{"compound": "TiIn3O6", "space_group": "R3", "method": "MACE-MPA-0 (machine-learned potential)", "transverse sound velocity vt of the polycrystalline aggregate [km s⁻¹]": 2.833, "elastic Debye temperature θD [K]": 406.5}
{"compound": "V4Fe4Bi3Sb", "space_group": "P-43m", "method": "PBEsol", "transverse sound velocity vt of the polycrystalline aggregate [km s⁻¹]": 1.808, "elastic Debye temperature θD [K]": 239.8}